| formula | space group | case | functional | remark | result |
|---|---|---|---|---|---|
| magnesium silver gallium sulfide Mg2AgGaS4 | I-42m, #121 | - | HSE06 hybrid DFT | - | E_form -1.1 eV per atom |
| Rb2Ca2SbBi | P4mm, #99 | +1.5% uniaxial strain along [100] | r2SCAN meta-GGA | - | frequency of the lowest Γ-point optical mode (negative values denote imaginary frequencies) 42.41 cm^-1; ⟨ε∞⟩ 5.754; static refractive index n(0) averaged over directions 2.399 |
| NiZnGa | P42/mmc | - | SevenNet-0 (machine-learned potential) | - | mean atomic volume 15 A^3/atom |
| BiInS3 | P21/m | - | PET-OMat-S (machine-learned potential) | - | E_form -0.4 eV per atom |
| In2GaAlP3Bi | Cm, #8 | - | HSE06 hybrid DFT | - | mean atomic volume 26 A^3/atom |
| Cu2ZnSiS2Se2 | Fmm2, #42 | - | rev-vdW-DF2 | - | computed Eg 0.7 eV |
| aluminum gallium phosphide Al2GaP3 | R3, #146 | - | DFT (PBEsol) | without LO-TO splitting | highest optical phonon frequency at Γ 434 cm^-1 |
| copper vanadium oxide CuV2O6 | P-1, #2 | -0.5% uniaxial strain along [001] | HSE06 hybrid DFT | - | frequency of the lowest Γ-point optical mode (negative values denote imaginary frequencies) 97.74 cm^-1 |
| Ti3AuN | Pm-3m | +2% biaxial strain in the (001) plane | DFT (PBEsol) | - | frequency of the lowest Γ-point optical mode (negative values denote imaginary frequencies) 126.1 cm^-1 |
| indium gallium aluminum arsenide InGa4Al2As7 | R3m, #160 | - | PBE0+SOC | - | computed Eg (direct) 1.648 eV |
| Y2OH4 | R-3m, #166 | - | MACE-MPA-0 (machine-learned potential) | - | B0 108 GPa |
| MgLa2TiO6 | C2/m | +2.4% uniaxial strain along [001] | vdW-DF-cx | - | computed Eg 3.2 eV |
| beta-Co2As2O7 | C2/m | at 15 GPa | SevenNet-0 (machine-learned potential) | without LO-TO splitting | highest optical phonon frequency at Γ 915 cm^-1 |
| Ag2Cu3Al2 intermetallic | C2/m, #12 | -2% uniaxial strain along [001] | PET-MAD-S 1.6 (machine-learned potential) | - | frequency of the lowest Γ-point optical mode (negative values denote imaginary frequencies) 89.78 cm^-1 |
| Ag2CdSiTe4 | I-42m, #121 | on the lattice of Ag2CdGeTe4 | r2SCAN meta-GGA | without LO-TO splitting | highest optical phonon frequency at Γ 338 cm^-1 |
| lithium oxide LiO8 | Cm, #8 | at 3 GPa | DFT (PBEsol) | - | average DOS within approximately ±0.2 eV of the Fermi level 0.263 states/eV per atom |
| calcium lead tin telluride CaPb2SnTe4 | P4/mmm, #123 | +2.4% biaxial strain in the (001) plane | DFT (PBEsol) | without LO-TO splitting | highest optical phonon frequency at Γ 153 cm^-1 |
| magnesium zinc cadmium oxide Mg2ZnCd2O5 | Imm2, #44 | - | MACE-MPA-0 (machine-learned potential) | - | mean atomic volume 14 A^3/atom |
| Ba2MgIn3 intermetallic | Cm, #8 | at 0.5 GPa | DFT (PBEsol) | - | frequency of the lowest Γ-point optical mode (negative values denote imaginary frequencies) 58.84 cm^-1 |
| titanium nickel palladium germanide Ti3NiPd2Ge3 | Amm2, #38 | +3% uniaxial strain along [100] | MACE-MPA-0 (machine-learned potential) | - | mean atomic volume 15 A^3/atom |
| BaSrMgIn intermetallic | F-43m, #216 | - | PET-OMat-S (machine-learned potential) | - | Voigt–Reuss–Hill shear modulus 14.24 GPa; E_VRH 35.37 GPa; elastic stiffness c11 33.36 GPa; elastic stiffness c12 17.63 GPa; elastic stiffness c44 21.17 GPa; Poisson's ratio from the Hill-averaged bulk and shear moduli 0.242 |
| calcium copper silicide CaCu3Si | I4mm, #107 | - | PET-OMat-S (machine-learned potential) | - | B0 83 GPa |
| Ta3CrMo2Co3Pt3 | P-1, #2 | - | PET-OMat-S (machine-learned potential) | - | B0 219 GPa |
| sodium aluminum sulfide NaAlS2 | P-4m2, #115 | - | PET-OMAD-S (machine-learned potential) | - | mean atomic volume 23 A^3/atom |